Computed values

Q: What does r2SCAN+rVV10 give for tetragonal BaCdBiAs (barium cadmium bismuth arsenide) in #139?
A: The hyperbolic bandwidth is 1.25 eV, the chroma is 10, the CIE L* is 61, the color coordinate a* is 2, the CIELAB b* is -10 and the minimum plasma frequency over polarization directions is 0.43 eV.

Q: What does r2SCAN+rVV10 give for Nb3Ga2 in P4/mbm?
A: The hyperbolic bandwidth is 0.00 eV, the chroma is 2, the CIE L* is 76, the color coordinate a* is 0.00, the CIELAB b* is 2 and the minimum plasma frequency over polarization directions is 3.15 eV.

Q: What does r2SCAN+rVV10 give for hexagonal Ti6Si2B in #189?
A: The hyperbolic bandwidth is 0.00 eV, the chroma is 13, the CIE L* is 74, the color coordinate a* is 12, the CIELAB b* is 5 and the minimum plasma frequency over polarization directions is 1.86 eV.

Q: What does r2SCAN give for tetragonal Mg3NiPd2Sn3 intermetallic in #119?
A: The hyperbolic bandwidth is 0.00 eV, the chroma is 31, the CIE L* is 84, the color coordinate a* is -2, the CIELAB b* is 31 and the minimum plasma frequency over polarization directions is 5.71 eV.

Q: What does r2SCAN+rVV10 give for Pd3PbBi in P-6m2?
A: The hyperbolic bandwidth is 0.00 eV, the chroma is 4, the CIE L* is 81, the color coordinate a* is -2, the CIELAB b* is 4 and the minimum plasma frequency over polarization directions is 4.72 eV.

Task: estimate the r2SCAN+rVV10 result for rhombohedral LuHBr in #166.
Answer: hyperbolic bandwidth 0.00 eV, chroma 7, CIE L* 59, color coordinate a* -2, CIELAB b* -7 and solar absorptance αs (flat surface) 73 %

Task: estimate the r2SCAN result for trigonal Sr4Cu4Cd intermetallic in #164.
Answer: hyperbolic bandwidth 0.00 eV, chroma 16, CIE L* 82, color coordinate a* 5, CIELAB b* 15 and minimum plasma frequency over polarization directions 3.57 eV

Q: What does r2SCAN+rVV10 give for hexagonal BaPtZn4 intermetallic in #187?
A: The hyperbolic bandwidth is 0.00 eV, the chroma is 11, the CIE L* is 86, the color coordinate a* is 0.00, the CIELAB b* is 11 and the minimum plasma frequency over polarization directions is 3.95 eV.

Q: What does r2SCAN+rVV10 give for rhombohedral Pd2AuTe3Se3 in #146?
A: The hyperbolic bandwidth is 0.00 eV, the chroma is 3, the CIE L* is 92, the color coordinate a* is -1, the CIELAB b* is 3 and the minimum plasma frequency over polarization directions is 5.05 eV.

Task: estimate the r2SCAN result for monoclinic Rh2In9 intermetallic in #14.
Answer: hyperbolic bandwidth 0.00 eV, chroma 2, CIE L* 85, color coordinate a* -1, CIELAB b* 2 and minimum plasma frequency over polarization directions 2.69 eV

Task: estimate the r2SCAN+rVV10 result for monoclinic PbBiTe4 (lead bismuth telluride) in #10.
Answer: hyperbolic bandwidth 0.81 eV, chroma 6, CIE L* 85, color coordinate a* -2, CIELAB b* -6 and minimum plasma frequency over polarization directions 3.74 eV

Q: What does r2SCAN+rVV10 give for B2 ZnTe?
A: The hyperbolic bandwidth is 0.00 eV, the chroma is 12, the CIE L* is 84, the color coordinate a* is -7, the CIELAB b* is 9 and the minimum plasma frequency over polarization directions is 8.85 eV.

Q: What does r2SCAN+rVV10 give for orthorhombic KTh2Se6 (potassium thorium selenide) in #71?
A: The hyperbolic bandwidth is 1.63 eV, the chroma is 10, the CIE L* is 61, the color coordinate a* is 4, the CIELAB b* is 9 and the minimum plasma frequency over polarization directions is 0.16 eV.

Q: What does r2SCAN+rVV10 give for trigonal NiSbTe in #156?
A: The hyperbolic bandwidth is 0.00 eV, the chroma is 2, the CIE L* is 84, the color coordinate a* is -1, the CIELAB b* is 2 and the minimum plasma frequency over polarization directions is 4.42 eV.

Task: estimate the r2SCAN result for orthorhombic Mg6Hg5 intermetallic in #72.
Answer: hyperbolic bandwidth 0.00 eV, chroma 1, CIE L* 93, color coordinate a* -1, CIELAB b* 0.00 and minimum plasma frequency over polarization directions 5.24 eV

Q: What does r2SCAN give for orthorhombic Rh4As (rhodium arsenide) in #65?
A: The hyperbolic bandwidth is 0.00 eV, the chroma is 1, the CIE L* is 84, the color coordinate a* is -1, the CIELAB b* is 0.00 and the minimum plasma frequency over polarization directions is 3.56 eV.

Task: estimate the r2SCAN result for NaPt3AlGe in Imm2.
Answer: hyperbolic bandwidth 0.00 eV, chroma 5, CIE L* 78, color coordinate a* -1, CIELAB b* 5 and minimum plasma frequency over polarization directions 2.45 eV

Task: estimate the r2SCAN result for cubic CaAl intermetallic in #221.
Answer: hyperbolic bandwidth 0.00 eV and minimum plasma frequency over polarization directions 5.98 eV

Task: estimate the r2SCAN result for tetragonal Nb22Cd5C22 (niobium cadmium carbide) in #139.
Answer: hyperbolic bandwidth 0.00 eV, chroma 17, CIE L* 80, color coordinate a* 0.00, CIELAB b* 17 and minimum plasma frequency over polarization directions 2.37 eV

Task: estimate the r2SCAN result for NiAs-type IrSn.
Answer: hyperbolic bandwidth 0.00 eV, chroma 5, CIE L* 79, color coordinate a* 2, CIELAB b* 5 and minimum plasma frequency over polarization directions 5.25 eV

Task: estimate the r2SCAN+rVV10 result for tetragonal Ba3In9BiTe2 (barium indium bismuth telluride) in #139.
Answer: hyperbolic bandwidth 0.09 eV, chroma 4, CIE L* 90, color coordinate a* 0.00, CIELAB b* 4 and minimum plasma frequency over polarization directions 0.15 eV

Q: What does r2SCAN give for NiSb2 in Pa-3?
A: The hyperbolic bandwidth is 0.00 eV, the chroma is 2, the CIE L* is 84, the color coordinate a* is 2, the CIELAB b* is -1 and the minimum plasma frequency over polarization directions is 2.76 eV.

Q: What does r2SCAN give for orthorhombic Li2PbSn2 intermetallic in #65?
A: The hyperbolic bandwidth is 0.00 eV, the chroma is 2, the CIE L* is 92, the color coordinate a* is -1, the CIELAB b* is -1 and the minimum plasma frequency over polarization directions is 5.34 eV.

Task: estimate the r2SCAN result for Mg6AuGa2 in P-62m.
Answer: hyperbolic bandwidth 0.00 eV, chroma 2, CIE L* 90, color coordinate a* 1, CIELAB b* 2 and minimum plasma frequency over polarization directions 4.73 eV